Calculated properties

At the ωB97M-V/SMD//B3LYP-D4 level, the first intermediate (INT1) of the ScF2(H2O)-OSc(OH)2(H2O) + HF2⁻ reaction in water (Sc–O bond cleavage, cluster model of Sc2O3) (3 further explicit waters, etchant at 1 mol/L, a path on which the metal first binds the new group; at this point: with the bond whole and a new group other than water on the metal) shows a Sc-O Wiberg bond order (bond to the leaving group) of 0.41, an intrinsic atomic orbital charge on the central Sc of 1.41 e and an intrinsic atomic orbital charge on the leaving O of -0.87 e. According to RPBE at r2SCAN's lattice, a N–Ca defect pair (N_{O}–Ca_{Y}) in cubic yttrium oxide (charge +2, C1 symmetry, local vibrational mode: the only one, mainly a stretch of O-N) (remark: its lab check passed, but had no case like this) has a harmonic wavenumber of 1352 cm-1. At the r2SCAN+rVV10 level, Br-covered ZrN(100) at a coverage of 2.4 Br atoms/nm², starting from the clean surface (0.84 nm² surface cell) (remark: from a provisional projection) shows a mean ICOHP of the intact back bonds to N before the modification (surface Zr bonded to 1 Br of the added atoms) of -3.69 eV and a mean ICOHP of the intact back bonds to N after the modification (surface Zr bonded to 1 Br of the added atoms) of -3.29 eV. According to optB88-vdW//rev-vdW-DF2, the reaction Ni(CH2CHCH2)(Cp)* → Ni(CH2CHCH)(Cp)* + H* on Ni-terminated δ-Ni2Si(100) (axes b < a < c) precovered with 22.9 Ni per nm² (surface cell area 1.05 nm²) (remark: the same calculation in rev-vdW-DF2 missed its lab check on clean surfaces' barriers; an adsorbate's ring lies on the surface, and has nearly left its metal; an adsorbed state may be short-lived; the barrier may be too high, as the path starts above the reactants' lowest state; the program warned about an electronic state) has an activation barrier from the adsorbed reactant of 0.52 eV. According to HSE06 at r2SCAN's lattice, a B–B defect pair (B_{Ga}–B_{Ga}) in hexagonal gallium nitride (charge +1, C1 symmetry, local vibrational mode: the highest of 13 found about its light atoms) (remark: further local modes may be missing) has a harmonic wavenumber of 965 cm-1. At the HSE06 level, Bi on Ga's site in β-Ga2O3 in C2/m (on the Ga site with 6 O neighbours at a mean 2.00 Å, net spin 1 μB at charge +1 and 0 μB at charge 0) (remark: such energies were too low in their lab check) shows a vertical emission energy if radiative (electron capture at charge +1) of 1.11 eV and a vertical photoionization energy (electron release from charge 0) of 3.07 eV. At the HSE06 on r2SCAN geometries level, ZnSe (F-43m) at 6.25% Cu occupancy of the Zn site (1.4×10²¹ Cu atoms per cm³) (periodically doped with neutral impurities, r2SCAN cell parameters from before doping, excluding SOC) (remark: this method missed its lab check; the mass is rough, as the band is strongly mixed) shows an optical effective mass of the holes of 0.771 m_e and a unscreened plasma energy of 1.57 eV. According to r2SCAN+rVV10, one cadmium atom on free-standing monolayer 1H-MoTe2 with one molybdenum vacancy (at the saddle point for penetration through the sheet) has a distance from the sheet's mid-plane of 3.57 Å, a Bader charge of Cd of 0.33 e, a Hirshfeld moment of Cd of 0.00 μB, a net spin moment of 2 μB, a shortest Cd-Te distance of 2.82 Å and a deformation energy of the sheet of 0.66 eV.